DFT results

HgBa$_2$S$_3$ in Pnma, orthorhombic, temperature: 300 / Boltzmann equation in the hybrid HSE06 / mean lattice thermal conductivity at 300 K by the Boltzmann equation in HSE06: 1.02 W/(m K) / lattice thermal conductivity in its worst direction at 300 K by the Boltzmann equation in HSE06: 0.76 W/(m K) / ratio of the best direction's lattice thermal conductivity to the worst's at 300 K by the Boltzmann equation in HSE06: 1.87 / mean width of the phonons, as a share of their frequency, at 300 K by the Boltzmann equation in HSE06: 4.64 % / share of the lattice thermal conductivity that is tunnelling between modes at 300 K by the Boltzmann equation in HSE06: 15.08 %
half-Heusler SnPtZr, carriers: holes / PBEsol, with HSE06's band energies / hole mobility from full matrix elements, along the best axis: 140 cm²/(V s) / weighted hole mobility, the mobility times the density-of-states mass to the power 3/2: 230 cm²/(V s) / momentum relaxation time of holes: 66 fs / size of the Seebeck coefficient with 10¹⁸ holes per cm³, by that model: 500 μV/K / acoustic phonons' share of the holes' resistance, to the nearest 5%: 15 % / holes' density-of-states mass on HSE06's bands: 1.38 mₑ
Bi$_9$Sn$_4$Cu$_3$Ni$_{10}$Zr$_{10}$ in R3, rhombohedral / r²SCAN / volume: 21.1 Å³ per atom
Gd$_2$Si$_2$O$_7$ in P2$_1$/c, monoclinic / HSE / theoretical band gap: 6.43 eV
Au$_3$Cu$_2$Fe$_3$ in P4/mmm, tetragonal / r²SCAN (remark: the magnetic order is undecided) / largest atomic moment: 3.11 μB / magnetisation: 0.00 T / size of the spin polarisation at Fermi level: 0.00 % / lead of parallel spins over the best other order: -3 meV per magnetic atom
WFe$_4$O$_9$ in P$\bar{1}$, triclinic / HSE06, on the structure from r²SCAN+U, of the electrons alone, at long wavelengths / refractive index: 2.447 / birefringence: 0.077
Sn$_4$PdNi$_2$ in R$\bar{3}$m, rhombohedral, spin-orbit: if heavy / the Boltzmann equation for a metal (on r²SCAN's electron-phonon coupling, with PBEsol's spin-orbit correction) / phonon-limited resistivity at 300 K in r2SCAN, with any correction for spin-orbit coupling: 7.97 μΩ cm / phonon-limited resistivity at 300 K along the best direction: 6.17 μΩ cm / ratio of the highest to the lowest resistivity by direction: 3.10 / mean free path of electrons at 300 K in r2SCAN, with any correction for spin-orbit coupling: 15.7 nm / Drude lifetime of the electrons at 300 K in r2SCAN, with any correction for spin-orbit coupling: 16.2 fs / resistivity at 300 K of a square wire 8 nm wide in r2SCAN, with any correction for spin-orbit coupling: 16.2 μΩ cm
Zn$_4$Sb$_3$Te in I$\bar{4}$2m, tetragonal / r²SCAN+rVV10 / volume: 27.4 Å³ per atom